Calculated properties

adsorbate-free α-quartz SiO<sub>2</sub>(0001) closed by ≡Si-O-Si≡ bridges, band of the symmetric C-H stretch of CH3 bonded to Si (3 modes per cell) at the reacting site after the step SiMe3(NMe2) → SiMe3* + NMe2*, in-plane cell area of 1.4 nm² | rev-vdW-DF2 (remark: not checked against measurements; the product may have lower forms) | per-cell infrared absorption intensity for light polarized normal to the surface: 10 km/mol